Compound	Symmetry	Method	Remark	Magnetic moment per atom [μB/atom]	observed
triclinic C54 Ge1 Ti26 Zr27	P-1	r²SCAN	-	0.00	-
tetragonal Cu15 In1 Zn4	P4/mmm	r²SCAN	-	0.00	-
hexagonal Ni1 Zn5	P-62m	r²SCAN	-	0.00	-
Mg2GeS4	Pnma	r²SCAN	-	0.00	-
monoclinic Ag4 Ga3 O32 Ru1 S8	C2/m	r2SCANh	the magnetic order is undecided	0.02	-
L21 Cu2MnAl	-	r²SCAN	-	0.94	saturation moment per atom 1 μB (Heusler)
monoclinic C3 Li4	C2/m	r²SCAN	-	0.00	-
Ca8La8Fe8Sn7SbO48	P1	r2SCAN+U	the magnetic order is undecided	0.01	-
Hf6Ni16Ge7	Fm-3m	r²SCAN	-	0.00	-
cubic Au1 Ru1 Sc2	Fm-3m	r2SCAN+rVV10	-	0.00	-
trigonal Ca7 O88 Ta32 V1	P312	r²SCAN	the magnetic order is undecided	0.02	-
tetragonal Br2 K4 Se1	I4_1/amd	r2SCAN+rVV10	-	0.00	-
triclinic Ga1 Hf27 N54 Zr26	P-1	r²SCAN	-	0.00	-
tetragonal O1 S1 Zn2	I-42d	r2SCANh	-	0.00	-
monoclinic Bi3 Cl1 O4	C2/c	r²SCAN	-	0.00	-
IrTe7Se32	P1	r2SCAN+rVV10	the magnetic order is undecided	0.02	-